HfNbGeO6 in Imm2 / GGA-PBE / ρ: 7.716 g cm⁻³ / avg. NN distance rNN: 2.105 Å / cell length a: 3.557 Å / b-axis lattice constant: 5.034 Å / unit-cell edge length c: 10.58 Å / mean distance between the germanium site and the 8 closest atoms: 2.184 Å
Nb2BAs in P63/mmc / r²SCAN / ρ: 7.570 g cm⁻³ / avg. NN distance rNN: 2.386 Å / cell length a: 3.384 Å / unit-cell edge length c: 12.01 Å / mean distance between the boron site and the 6 closest atoms: 2.296 Å
ScAl3N4 (scandium aluminum nitride) in Pm-3m / GGA-PBE / ρ: 4.024 g cm⁻³ / avg. NN distance rNN: 2.109 Å / cell length a: 4.218 Å / mean distance between the aluminum site and the 6 closest atoms: 2.109 Å
Na6Se2O8FCl in Fm-3m / GGA-PBEsol / ρ: 2.840 g cm⁻³ / avg. NN distance rNN: 1.971 Å / cell length a: 10.38 Å / mean distance between the selenium site and the 4 closest atoms: 1.662 Å